First-principles data

## NbFeIrNi (P2/m)
HSE06 results
N(E) within ~0.4 eV of E_F: 0.360 states/eV per atom
spin polarization near E_F: -27.40 %
highest spin magnetic moment among all atomic sites: 2.999 μB

## L12 Co3Pt
rev-vdW-DF2+SOC results
N(E) within ~0.4 eV of E_F: 1.227 states/eV per atom
highest spin magnetic moment among all atomic sites: 1.662 μB
largest orbital moment magnitude on any atom: 0.076 μB

## WTe3Se8 (R-3m, No. 166)
rVV10 results
N(E) within ~0.4 eV of E_F: 0.402 states/eV per atom
G_VRH: 13.03 GPa
VRH Young's modulus: 34.38 GPa
single-crystal elastic constant C11: 78.20 GPa
single-crystal elastic constant C12: 29.30 GPa
single-crystal elastic constant C13: 14.65 GPa

## YMnRuGe2 (F222)
HSE12 results
N(E) within ~0.4 eV of E_F: 0.272 states/eV per atom
spin polarization near E_F: -3.37 %
highest spin magnetic moment among all atomic sites: 4.087 μB